Calculated properties

compound  case  theory  remark  log10 of the uptake rate on Mo(110) over that on Si3N4 (150 °C)  log10 of the uptake rate on Mo(110) over that on Si3N4 (250 °C)  log10 of the uptake rate on Mo(110) over that on Si3N4 (350 °C)
bare Mo(110) versus amorphous Si3N4 with 4.3 NH2 and 4.3 NH per nm²  initial uptake of tricarbonyl(cycloheptatriene)molybdenum after the inhibitor acetylacetone (enol) (100 Pa; a full layer wherever it stays), precursor pressure of 10 Pa  transition-state theory on rev-vdW-DF2//r2SCAN+rVV10 (no better than guessing on published processes)  this method missed its lab check on sticking probabilities; first steps on ideal surfaces, not a film's selectivity; one patch of a glass that a learned potential made; the slab has a lower form; this approach missed its lab check on selectivity; uptake on Mo(110) may be too high  -12.3  -10.4  -9.2